With r2SCAN, we obtain for AuNb7 [P4/mmm] a plasma frequency of 5.27 eV, a rms Fermi velocity of 4.74 ×10⁵ m/s, a resistivity times mean free path of 9.26 ×10⁻¹⁶ Ω m², a lowest plasma frequency of 5.18 eV, a highest plasma frequency of 5.46 eV and a resistivity times mean free path along best axis of 8.37 ×10⁻¹⁶ Ω m². Calculations on Rh7Tb4Sb6 [Im-3m] with r2SCAN yield a plasma frequency of 2.53 eV, a rms Fermi velocity of 3.25 ×10⁵ m/s and a resistivity times mean free path of 25.4 ×10⁻¹⁶ Ω m². Calculations on Na4Mn3PaSe8 [R-3m] with r2SCAN yield a plasma frequency of 1.10 eV, a rms Fermi velocity of 2.42 ×10⁵ m/s, a resistivity times mean free path of 109 ×10⁻¹⁶ Ω m², a lowest plasma frequency of 0.41 eV, a highest plasma frequency of 1.31 eV and a resistivity times mean free path along best axis of 78.6 ×10⁻¹⁶ Ω m². With r2SCAN+rVV10, we obtain for Ta2Te [P4/nmm] a plasma frequency of 2.38 eV, a rms Fermi velocity of 2.32 ×10⁵ m/s, a resistivity times mean free path of 23.7 ×10⁻¹⁶ Ω m², a lowest plasma frequency of 1.68 eV, a highest plasma frequency of 2.66 eV and a resistivity times mean free path along best axis of 20.1 ×10⁻¹⁶ Ω m². Calculations on CaIrCuGe2 [I-4m2] with r2SCAN yield a plasma frequency of 4.97 eV, a rms Fermi velocity of 6.52 ×10⁵ m/s, a resistivity times mean free path of 13.5 ×10⁻¹⁶ Ω m², a lowest plasma frequency of 4.87 eV, a highest plasma frequency of 5.01 eV and a resistivity times mean free path along best axis of 12.9 ×10⁻¹⁶ Ω m². With r2SCAN, we obtain for LaCa4Sr [P4/mmm] a plasma frequency of 2.33 eV, a rms Fermi velocity of 3.25 ×10⁵ m/s, a resistivity times mean free path of 31.6 ×10⁻¹⁶ Ω m², a lowest plasma frequency of 1.50 eV, a highest plasma frequency of 2.66 eV and a resistivity times mean free path along best axis of 24.9 ×10⁻¹⁶ Ω m². With r2SCAN, we obtain for ordered ScRh2Ge0.5Si0.5 [Amm2] a plasma frequency of 3.87 eV, a rms Fermi velocity of 4.41 ×10⁵ m/s, a resistivity times mean free path of 15.6 ×10⁻¹⁶ Ω m², a lowest plasma frequency of 3.60 eV, a highest plasma frequency of 4.04 eV and a resistivity times mean free path along best axis of 14.1 ×10⁻¹⁶ Ω m². Calculations on ZnCoMg2 [Imm2] with r2SCAN yield a plasma frequency of 3.23 eV, a rms Fermi velocity of 4.66 ×10⁵ m/s, a resistivity times mean free path of 24.2 ×10⁻¹⁶ Ω m², a lowest plasma frequency of 3.04 eV, a highest plasma frequency of 3.51 eV and a resistivity times mean free path along best axis of 22.4 ×10⁻¹⁶ Ω m². With r2SCAN, we obtain for SnIrTi [Pnma] a plasma frequency of 2.80 eV, a rms Fermi velocity of 3.12 ×10⁵ m/s, a resistivity times mean free path of 20.7 ×10⁻¹⁶ Ω m², a lowest plasma frequency of 2.73 eV, a highest plasma frequency of 2.91 eV and a resistivity times mean free path along best axis of 19.9 ×10⁻¹⁶ Ω m². With r2SCAN, we obtain for Pt3Si [P4/mbm] a plasma frequency of 1.92 eV, a rms Fermi velocity of 3.49 ×10⁵ m/s, a resistivity times mean free path of 50.1 ×10⁻¹⁶ Ω m², a lowest plasma frequency of 1.83 eV, a highest plasma frequency of 1.97 eV and a resistivity times mean free path along best axis of 48.9 ×10⁻¹⁶ Ω m². With r2SCAN, we obtain for Rh2Ni9Co [P4/mmm] a plasma frequency of 5.59 eV, a rms Fermi velocity of 3.70 ×10⁵ m/s, a resistivity times mean free path of 7.50 ×10⁻¹⁶ Ω m², a lowest plasma frequency of 5.43 eV, a highest plasma frequency of 5.66 eV and a resistivity times mean free path along best axis of 7.12 ×10⁻¹⁶ Ω m². Calculations on Pd2Mg2Y [I4/mmm] with r2SCAN yield a plasma frequency of 5.16 eV, a rms Fermi velocity of 6.80 ×10⁵ m/s, a resistivity times mean free path of 13.2 ×10⁻¹⁶ Ω m², a lowest plasma frequency of 5.12 eV, a highest plasma frequency of 5.25 eV and a resistivity times mean free path along best axis of 12.9 ×10⁻¹⁶ Ω m². With r2SCAN, we obtain for Al2Rh3Nb [P4/mmm] a plasma frequency of 5.40 eV, a rms Fermi velocity of 7.01 ×10⁵ m/s, a resistivity times mean free path of 12.2 ×10⁻¹⁶ Ω m², a lowest plasma frequency of 5.09 eV, a highest plasma frequency of 5.54 eV and a resistivity times mean free path along best axis of 11.0 ×10⁻¹⁶ Ω m². With r2SCAN, we obtain for Al12PdMg16 [R3m] a plasma frequency of 3.91 eV, a rms Fermi velocity of 5.88 ×10⁵ m/s, a resistivity times mean free path of 20.5 ×10⁻¹⁶ Ω m², a lowest plasma frequency of 3.78 eV, a highest plasma frequency of 3.97 eV and a resistivity times mean free path along best axis of 20.2 ×10⁻¹⁶ Ω m². Calculations on Sn3RhBa3 [C2/m] with r2SCAN yield a plasma frequency of 2.18 eV, a rms Fermi velocity of 3.82 ×10⁵ m/s, a resistivity times mean free path of 43.4 ×10⁻¹⁶ Ω m², a lowest plasma frequency of 1.17 eV, a highest plasma frequency of 2.82 eV and a resistivity times mean free path along best axis of 25.2 ×10⁻¹⁶ Ω m². Calculations on ordered Hf0.5Zr0.5Pd2Al [P-6m2] with r2SCAN yield a plasma frequency of 4.49 eV, a rms Fermi velocity of 4.46 ×10⁵ m/s, a resistivity times mean free path of 12.1 ×10⁻¹⁶ Ω m², a lowest plasma frequency of 3.51 eV, a highest plasma frequency of 4.90 eV and a resistivity times mean free path along best axis of 10.4 ×10⁻¹⁶ Ω m². With r2SCAN, we obtain for PbAgCs2F6 [Fm-3m] a plasma frequency of 2.26 eV, a rms Fermi velocity of 4.94 ×10⁵ m/s and a resistivity times mean free path of 47.4 ×10⁻¹⁶ Ω m². With r2SCAN+U, we obtain for IrMnAsO6 [P-31c] a plasma frequency of 1.13 eV, a rms Fermi velocity of 1.82 ×10⁵ m/s, a resistivity times mean free path of 77.9 ×10⁻¹⁶ Ω m², a lowest plasma frequency of 0.59 eV, a highest plasma frequency of 1.32 eV and a resistivity times mean free path along best axis of 59.0 ×10⁻¹⁶ Ω m². With r2SCAN, we obtain for RhNi2La6 [P2_1/c] a plasma frequency of 1.82 eV, a rms Fermi velocity of 2.06 ×10⁵ m/s, a resistivity times mean free path of 33.4 ×10⁻¹⁶ Ω m², a lowest plasma frequency of 1.74 eV, a highest plasma frequency of 1.93 eV and a resistivity times mean free path along best axis of 29.5 ×10⁻¹⁶ Ω m². With r2SCAN, we obtain for Sc4GeC2Sb [P-6m2] a plasma frequency of 4.69 eV, a rms Fermi velocity of 6.75 ×10⁵ m/s, a resistivity times mean free path of 18.5 ×10⁻¹⁶ Ω m², a lowest plasma frequency of 0.95 eV, a highest plasma frequency of 5.70 eV and a resistivity times mean free path along best axis of 12.8 ×10⁻¹⁶ Ω m². With r2SCAN, we obtain for Ag4YLa5 [P4/mmm] a plasma frequency of 3.26 eV, a rms Fermi velocity of 3.57 ×10⁵ m/s, a resistivity times mean free path of 18.8 ×10⁻¹⁶ Ω m², a lowest plasma frequency of 1.32 eV, a highest plasma frequency of 3.88 eV and a resistivity times mean free path along best axis of 13.6 ×10⁻¹⁶ Ω m². Calculations on FeCrV2 [P4/mmm] with r2SCAN yield a plasma frequency of 4.24 eV, a rms Fermi velocity of 4.36 ×10⁵ m/s, a resistivity times mean free path of 13.0 ×10⁻¹⁶ Ω m², a lowest plasma frequency of 4.12 eV, a highest plasma frequency of 4.30 eV and a resistivity times mean free path along best axis of 12.6 ×10⁻¹⁶ Ω m². With r2SCAN, we obtain for ZnAu4Ca5 [P4/mmm] a plasma frequency of 6.10 eV, a rms Fermi velocity of 6.93 ×10⁵ m/s, a resistivity times mean free path of 10.3 ×10⁻¹⁶ Ω m², a lowest plasma frequency of 5.98 eV, a highest plasma frequency of 6.16 eV and a resistivity times mean free path along best axis of 9.93 ×10⁻¹⁶ Ω m². With r2SCAN, we obtain for AgGeS2 [Pmn2_1] a plasma frequency of 3.32 eV, a rms Fermi velocity of 6.88 ×10⁵ m/s, a resistivity times mean free path of 35.5 ×10⁻¹⁶ Ω m², a lowest plasma frequency of 0.41 eV, a highest plasma frequency of 5.66 eV and a resistivity times mean free path along best axis of 12.5 ×10⁻¹⁶ Ω m². With r2SCAN+rVV10, we obtain for ScPdLaTe3 [P2_1/m] a plasma frequency of 0.64 eV, a rms Fermi velocity of 2.77 ×10⁵ m/s, a resistivity times mean free path of 350 ×10⁻¹⁶ Ω m², a lowest plasma frequency of 0.37 eV, a highest plasma frequency of 0.79 eV and a resistivity times mean free path along best axis of 242 ×10⁻¹⁶ Ω m². With r2SCAN, we obtain for BiPd2BaAs [P2_1/m] a plasma frequency of 4.03 eV, a rms Fermi velocity of 5.57 ×10⁵ m/s, a resistivity times mean free path of 18.3 ×10⁻¹⁶ Ω m², a lowest plasma frequency of 1.54 eV, a highest plasma frequency of 4.86 eV and a resistivity times mean free path along best axis of 12.8 ×10⁻¹⁶ Ω m². With r2SCAN, we obtain for TiWN2 [P4/mmm] a plasma frequency of 8.67 eV, a rms Fermi velocity of 7.35 ×10⁵ m/s, a resistivity times mean free path of 4.98 ×10⁻¹⁶ Ω m², a lowest plasma frequency of 8.30 eV, a highest plasma frequency of 8.86 eV and a resistivity times mean free path along best axis of 4.81 ×10⁻¹⁶ Ω m². Calculations on iron distannide [Fm-3m] with r2SCAN yield a plasma frequency of 3.36 eV, a rms Fermi velocity of 4.50 ×10⁵ m/s and a resistivity times mean free path of 21.2 ×10⁻¹⁶ Ω m². Calculations on RhPd14Zn [Amm2] with r2SCAN yield a plasma frequency of 4.46 eV, a rms Fermi velocity of 3.23 ×10⁵ m/s, a resistivity times mean free path of 10.2 ×10⁻¹⁶ Ω m², a lowest plasma frequency of 3.56 eV, a highest plasma frequency of 4.85 eV and a resistivity times mean free path along best axis of 8.70 ×10⁻¹⁶ Ω m². With r2SCAN, we obtain for Ba2Au3Al4Si [P-4m2] a plasma frequency of 4.03 eV, a rms Fermi velocity of 5.16 ×10⁵ m/s, a resistivity times mean free path of 16.7 ×10⁻¹⁶ Ω m², a lowest plasma frequency of 2.27 eV, a highest plasma frequency of 4.66 eV and a resistivity times mean free path along best axis of 12.6 ×10⁻¹⁶ Ω m². With r2SCAN, we obtain for SnRh2Ca2 [P4/mbm] a plasma frequency of 3.15 eV, a rms Fermi velocity of 3.29 ×10⁵ m/s, a resistivity times mean free path of 18.9 ×10⁻¹⁶ Ω m², a lowest plasma frequency of 3.00 eV, a highest plasma frequency of 3.41 eV and a resistivity times mean free path along best axis of 18.8 ×10⁻¹⁶ Ω m². With r2SCAN, we obtain for Ta2ScB6 [P6/mmm] a plasma frequency of 6.53 eV, a rms Fermi velocity of 8.85 ×10⁵ m/s, a resistivity times mean free path of 10.4 ×10⁻¹⁶ Ω m², a lowest plasma frequency of 6.40 eV, a highest plasma frequency of 6.60 eV and a resistivity times mean free path along best axis of 10.4 ×10⁻¹⁶ Ω m².